[HSE06] interstitial hydrogen in amorphous indium tungsten oxide (In:W = 14:1), mean across sites, EF at CBM, reservoir ½H2 (remark: a learned potential made the glass; not checked against measurements; single trapped electrons weren't searched, and may be lower in hybrids): E^f (q = +1) = -1.02 eV, ΔEf for q = -1, considering only hydridic H for q = -1 = 1.32 eV
[HSE06 on r2SCAN geometries] SiC [P63mc], Nb on Si's site at the C core of the basal 90° Shockley partial, 4H polytype, Burgers vector 1/3⟨1-100⟩, line along ⟨11-20⟩, glide plane (0001), core structure: glide set, with the single-period reconstruction, one defect per 12.3 Å of line (remark: the same calculation in r2SCAN missed its lab check in Si): dislocation binding energy with the Fermi level at the middle of the band gap, positive if attractive, defect charge +1 in the bulk and 0 at the dislocation core = 1.50 eV, Eb to the dislocation (q = +1, Eb > 0 attractive) = 1.48 eV, Eb to the dislocation (q = 0, Eb > 0 attractive) = 2.02 eV, Eb to the dislocation (q = -1, Eb > 0 attractive) = 3.23 eV
[r2SCAN ΔSCF on r2SCAN+rVV10 geometries] clean C54-TiSi2(001), C atom (bonded to 3 H and N; one of 6 alike) of intact adsorbed HfCp(NMe2)3, adsorption density 0.64 nm⁻² (remark: not checked against measurements; the thin slab distorts; the surface is metastable, as it has a lower form; partly dissociated, with a bond stretched by over 18%; at best metastable, as a reacted form is lower): chemical shift ΔEb of the C 1s core level, vacuum-referenced by adding the adsorbate-free surface's work function, relative to C bound to 3 H and N in an isolated HfCp(NMe2)3 molecule = -1.29 eV, initial-state part of the C 1s shift (relative to C bonded to 3 H and N in gaseous HfCp(NMe2)3, after adding the adsorbate-free surface's work function) = 0.75 eV, final-state (screening) part of the C 1s shift (relative to C bonded to 3 H and N in gaseous HfCp(NMe2)3, after adding the adsorbate-free surface's work function) = -2.04 eV
[r2SCAN] CdTe (F-43m) with N on 3.12% of the Te sites (4.5×10²⁰ cm⁻³), periodic array of neutral dopants, at the undoped r2SCAN+rVV10 lattice, no spin-orbit coupling (remark: the same calculation in HSE06 missed its lab check): doping-induced increase in optical bandgap = 0.012 eV, hole optical mass = 0.655 m_0, unscreened Drude plasma energy = 0.975 eV
[optB88-vdW//rev-vdW-DF2] the reaction CHCHCCCHCHCC* → CCHCCCHCHCC* + H* on Rh(100) (remark: not checked against measurements): ΔrE for separately adsorbed species = 0.21 eV
[HISS] hydrogen interstitial defect in amorphous In-Ga-Sn oxide of metal composition In:Ga:Sn = 4:1:1 (remark: a learned potential made the glass; not checked against measurements; leaves out levels buried in the valence band; some of its traps are shallow in r2SCAN, and may ionise in a larger cell): σ over sites of the occupied KS defect-level energy (q = -1, OH beside two trapped electrons) = 0.62 eV
[ωB97M-V/C-PCM//B3LYP-D4 with no outer waters and a literature proton hydration energy] the aqueous half-reaction [Cu(C8H4O4)(H2O)5] + e⁻ ⇌ [Cu(C8H4O4)(H2O)2]⁻ + 3 H2O, ligand, in any protonation state: phthalate (remark: the same calculation in ωB97M-V/SMD missed its lab check): standard electrode potential vs SHE = 0.24 V
[PBEsol] isolated Mn atom adsorbed at the B-type ledge of Ru(0001) (triangular microfacet geometry): energy at the lower step edge relative to the terrace = -0.608 eV
[HSE06] monoclinic ZrO2 [P21/c], Cl on O's site next to Sc on Zr's site, charge -1, spin 1/2, on the O site with 3 Zr at a mean 2.09 Å, about C1 symmetry, nucleus: Zr with 7 O at 2.05 to 2.30 Å, 5.6 Å from the atom with the most spin (remark: hardly checked against measurements for such a metal; much of the isotropic part may be the PAW potential's error; the isotropic part is numerically unsure by about 3 MHz; the orbital term is left out, and may be large; the isotropic part lacks core polarization): isotropic component of the ⁹¹Zr hyperfine tensor = -5.59 MHz
[RPBE//rev-vdW-DF2] HCHO(ads) → HCO(ads) + H(ads) on Al-terminated Ni2Al3(10-11) (remark: not checked against measurements): ΔrE for separately adsorbed species = -0.06 eV
[HISS] rutile germanium dioxide [P42/mnm], Os_Ge defect, total spin moment of 2 μB in the 0 charge state and 1 μB in the -1 charge state (remark: such values missed their lab check): relaxation energy in charge state 0, from the equilibrium geometry of charge state -1 = 0.81 eV, HR factor, q = 0, starting at the q = -1 geometry = 9.7, effective phonon energy ħΩ in charge state 0, along the 0/-1 configuration coordinate = 79 meV, relaxation energy in charge state -1, from the equilibrium geometry of charge state 0 = 0.80 eV, HR factor, q = -1, starting at the q = 0 geometry = 9.6, effective phonon energy ħΩ in charge state -1, along the 0/-1 configuration coordinate = 78 meV
[PBEsol] polar orthorhombic ZrO2 (Pca2₁) with C on 3.12% of anion sites, charge-compensated by vacancies on 3.12% of O sites, uniform P → −P switching, polar ↔ spacer layer conversion, unstressed Zr32C2O60 cell (remark: not checked against measurements): switching barrier Eb = 46.3 meV per formula unit, relative energy of the reversed state (initial state = 0, dopants not redistributed) = 44.6 meV per formula unit, spontaneous polarization Ps (half the switched charge along c) = 46.2 μC/cm²
[PBE0-D3(BJ)/SMD//B3LYP-D4] the aqueous cleavage of the Si-O bond of SiF2-O in the ring SiF2O(SiH2O)4 (a cluster model of SiO2) by HF, 3 further explicit waters, etchant at 1 mol/L, associative path (remark: this method missed its lab check): Gibbs free energy change from the separated reactants to the product complex at 25 °C = 30.8 kJ mol⁻¹
[HSE06 ΔSCF on r2SCAN+rVV10 geometries] clean Si(100)-p(2×2) surface with asymmetric dimers, Cl atom (bonded to Si of the surface; one of 2 alike) of reacted WCl5 (split into Cl3W (on Si) and 2 × Cl (on Si)), adsorption density 0.85 nm⁻² (remark: its lab check passed, but had no case like this; other products may be lower): binding energy Eb of the chlorine 2p3/2 level with respect to the vacuum level of the surface without adsorbates (calibrated to one measured line) = 204.00 eV
[ωB97M-V//ωB97X-D3(BJ)] pre-reaction complex of the gas-phase oxidative addition RhCl(PF3) + HF → RhHClF(PF3), triplet multiplicity (remark: not checked against measurements): enthalpy at 298 K with respect to the infinitely separated reactants = -47.2 kJ mol⁻¹
[binary-encounter-Bethe (BEB) theory on G0W0 levels//ωB97X-D3(BJ)] gaseous Pt(CO)2(NCMe), name: (acetonitrile)dicarbonylplatinum (remark: not checked against measurements): electron-impact ionization rate constant (Maxwellian EEDF, Te = 2 eV) = 6.1e-16 m³/s, electron-impact ionization rate constant (Maxwellian EEDF, Te = 3 eV) = 4.4e-15 m³/s, electron-impact ionization rate constant (Maxwellian EEDF, Te = 5 eV) = 2.6e-14 m³/s, electron-impact ionization rate constant (Maxwellian EEDF, Te = 10 eV) = 1.3e-13 m³/s